Computed values

zavaritskite (BiOF); r2SCAN+rVV10; energy of formation: -2.01 eV/atom